First-principles data

Si dangling bond backed by N_2O, with added S, in the interface region of Si4O5N2 on a Si(001) substrate, 1.9 Å from interface 1 on the amorphous Si4O5N2 side | DFT-r2SCAN (remark: one site in one model; the site was built around H, so may be tight; a lower structure may be missing; not checked against measurements) | passivation reaction energy (negative if exothermic) exchanging atoms with orthorhombic S8 (Fermi level at mid-gap of Si): -0.55 eV | ΔE_r of passivation by H2S releasing H2 (ΔE_r < 0 exothermic), E_F = midgap of Si: -0.27 eV
defect complex of an oxygen vacancy and an added sulfur atom near the a-HfO2/a-InGaZnO4 heterointerface, 5.7 Å from interface 1 on the amorphous HfO2 side | DFT-r2SCAN (remark: one site in one model; a lower structure may be missing; the passivant doesn't stay bonded at the defect; includes a wider rearrangement of the stack; an unsure charge correction; not checked against measurements) | passivation ΔE (exothermic negative) for atom exchange with orthorhombic S8, Fermi level at mid-gap in amorphous InGaZnO4: -4.59 eV | H2S passivation energy with H2 as by-product, negative when exothermic, Fermi level mid-gap in amorphous InGaZnO4: -4.31 eV